Computed values

DFT (PBE) run on Ag-Mg compound AgMg [R-3m, #166] finished: formation energy = -0.13 eV/atom [experimental value: AgMg (β-brass type): formation enthalpy -36.9 kJ/mol, or -0.191 eV/atom (273 K)]
DFT (PBEsol) run on MoN [P63/mmc], -0.8% biaxial strain in the (0001) plane finished: strain normal to the (0001) plane = 0.454 %
HSE06@PBE run on lithium tantalum niobium oxide (Li2TaNbO6) [R3, #146], ordered, space group R3, 23% unlike pairs finished: calculated band gap = 4.00 eV
DFT (PBE) run on Li2NbAsO6 [R-3, #148] finished: density = 4.672 g/cm³, mean distance to the nearest neighbour = 1.899 Å, lattice constant a = 5.098 Å, lattice constant c = 13.16 Å, mean distance from the As site to its 6 nearest neighbours = 1.858 Å
DFT (r2SCAN) run on Pb4S2SeTe [Pmmm] finished: formation energy = -0.58 eV/atom
PET-OMat-S (machine-learned potential) run on Mg2SnGeO6 [Cm], -0.5% biaxial strain in the (100) plane finished: volume = 12.2 Å³/atom
DFT (r2SCAN) run on ZrSiC2 [R3m, #160] finished: volume = 13.4 Å³/atom
SevenNet-0 (machine-learned potential) run on ZnGe2O5 [P-1, #2] finished: shear modulus (Hill average) = 50.08 GPa, Young's modulus (Hill average) = 128.0 GPa, Poisson's ratio (Hill average) = 0.278, longitudinal speed of sound in a polycrystal = 5.471 km/s, transverse speed of sound in a polycrystal = 3.034 km/s, elastic Debye temperature = 451.2 K
DFT (PBE) run on lutetium chromium silicide (LuCr6Si6) [P6/mmm, #191] finished: formation energy = -0.37 eV/atom
DFT-LDA run on CaNb2O6 [Pbcn], +1.5% biaxial strain in the (001) plane finished: energy relative to the unstrained cell = 2.289 meV/atom, mean in-plane stress, positive in tension = 2.281 GPa
HSEsol run on Hf2ZrTiO8 [I-42m] finished: calculated smallest direct gap = 5.172 eV
DFT (PBE) run on cubic perovskite SrCoO3 [Pm-3m, #221], AFM stacking of FM (001) layers finished: density = 5.685 g/cm³, mean distance to the nearest neighbour = 2.066 Å [experimental value: SrCoO3 (perovskite, Pm-3m): density 5.605 g/cm³ (from unit-cell volume)]